DFT results

Within r²SCAN, an Al-for-Hf substitution neighboring an interstitial Cu atom in monoclinic hafnium oxide (minimum-energy configuration at every charge state) (remark: not checked against measurements) is found to have a ΔV_rel (q = +2, EF = EV) of 1.2 Å³, a ΔV_rel (q = +2, EF = EC) of 2.9 Å³, a ∂E^f/∂ε_biax, (001) plane, tensile ε > 0, q = +2, EF = VBM of 40 meV/% and a rate of change of formation energy with axial tensile strain, stress applied along [100] only, charge +2, electron chemical potential at the valence band maximum of 8 meV/%.